First-principles data

At the DFT-PBEsol level, a (110) film of CrRh4 (about 13 Å thick ({210} on the underlying cubic axes), with Cu for the outermost Rh) shows an avg. NN distance r_NN of 2.580 Å, an out-of-plane distance between the outermost atoms of 11.43 Å and a substituent–host NN distance in the slab of 2.498 Å.